Within rev-vdW-DF2, a 4-layer stack of MoSi2N4 in AbBcBbA BcCaCcB AbBcBbA BcCaCcB stacking (sites lettered from the bottom, anions in capitals) (remark: not checked against measurements; this method probably binds layers somewhat too strongly) is found to have an interlayer binding energy (per interface) of 22.92 meV/Å².

the 8-formula-unit perovskite SrZrO₃ cell containing 2 Ga in place of Zr and 1 vacant O site (lowest arrangement found, stress-free, space group Amm2, pseudocubic axes a ≤ b ≤ c, single domain at 0 K and fixed strain) was studied in DFT (PBEsol) (remark: not checked against measurements; the cell is polar, so this may be a frozen ferroelectric's response; its symmetry isn't settled), where its permittivity between fields of ±1 MV/cm (along c) equals 37.2, its polarization induced by 1 MV/cm (along c) equals 3.21 μC/cm² and its energy density stored at 1 MV/cm (along c) equals 1.61 J/cm³.

the reaction RhCp(CO)2(g) + 25/2 O3(g) → Rh(s) + 5 CO2(g) + 2 CO(g) + 25/2 O2(g) + 5/2 H2O(g) was studied in optB88-vdW//rev-vdW-DF2 (remark: this method missed its lab check, putting depositions too far uphill), where its electronic reaction energy equals -42.21 eV, its reaction free energy with each gas at 1 bar (200 °C) equals -47.84 eV, its reaction free energy with each gas at 1 bar (300 °C) equals -49.05 eV and its reaction free energy with each gas at 1 bar (400 °C) equals -50.22 eV.

Within PBEsol on HSE06 geometries, the Zn_Ga–Cd_Ga pair in zinc-blende GaP [F-43m] (charge -1, spin 1/2, about Cs symmetry, nucleus: Zn with 4 P at 2.34 to 2.39 Å, part of the defect, 2.36 Å from the atom with the most spin) is found to have a quadrupole coupling eQVzz/h of ⁶⁷Zn of 10.6 MHz and a net spin on the atom (in its Voronoi cell) of 0.027 electrons.

The point defect Ca_Ga in hexagonal GaN (charge +1, spin 1, about Cs symmetry, nucleus: Ga with 4 N at 1.92 to 1.96 Å, 1.96 Å from the atom with the most spin, mean of 4 alike) was studied in HSE06 hybrid DFT, where its quadrupole coupling eQVzz/h of ⁶⁹Ga equals 21.8 MHz, its field-gradient asymmetry η equals 0.30, its net spin on the atom (in its Voronoi cell) equals -0.008 electrons, its net s spin on the atom (in its PAW sphere) equals -0.006 electrons, its net p spin on the atom (in its PAW sphere) equals -0.011 electrons and its net d spin on the atom (in its PAW sphere) equals 0.009 electrons.

Within optB88-vdW//rev-vdW-DF2, the reaction IrCl(CO)3* → Ir(CO)3* + Cl* on Si-terminated IrSi(011) (axes b < a < c) precovered with 7.6 I per nm² (1.57 nm² cell) (remark: the same calculation in rev-vdW-DF2 missed its lab check on clean surfaces' barriers; the saddle has no imaginary mode on a rigid slab; the layer rearranges into a higher form than its reference, and a lower one may exist; it binds differently on the clean surface) is found to have an energy of the transition state less that on the clean surface, both relative to the gas of 4.31 eV.

A Zn atom (bonded to 4 O; 3.39 Å from the defect) at an O vacancy with one H 3.6 Å away (charge -1; as H on metal; the missing O was bonded to 1 In and 3 Zn; the metals nearest to the vacant site are In at 2.0 Å, Zn at 2.1 Å, In at 2.4 Å, In at 2.6 Å and Zn at 3.1 Å) in amorphous In-Zn oxide (In:Zn = 1:1) was studied in HSE06 on r²SCAN geometries (remark: such values missed their lab check; a learned potential made the glass; it may ionize in a larger cell; metals trap two of the electrons, and in HSE06 such forms are almost never as stable as charge +1), where its quadrupole coupling C_Q of ⁶⁷Zn equals -26.7 MHz.

a bilayer of BiTeCl (Te-Bi-Cl from the bottom) on BiTeCl (Cl-Bi-Te from the bottom) in AcB CaB stacking (sites lettered from the bottom, anions in capitals) was studied in HSE06-D3(BJ) on r²SCAN+rVV10 geometries (remark: not checked against measurements), where its electrostatic potential step (vacuum above minus below) equals -31.4 mV.